DFT results

Crystal, Case, Theory, Remark, Result
argutite (GeO2), "V_Ge defect, charge 0, spin 1, about Cs symmetry, nucleus: O with 1 O at 1.23 Å, part of the defect and with the most spin", DD-PBE0 on HSE06 geometries, "a lower, rearranged state exists; the state is in doubt; the ground state is unsure", isotropic part of the ¹⁷O hyperfine tensor -55.8 MHz; A_dip(¹⁷O) (A∥ = A_iso + 2A_dip) 58.3 MHz; ¹⁷O quadrupolar coupling constant CQ -7.64 MHz; site spin magnetisation (Voronoi-cell integration) 1.209 electrons
"1,3-dimethylimidazol-2-ylidene adsorbed on bare Cu(111)", "coverage 1.14 per nm², intact", rev-vdW-DF2, the same calculation in r2SCAN+rVV10 missed its lab check, "adsorption energy, negative when adsorption is favourable -1.50 eV"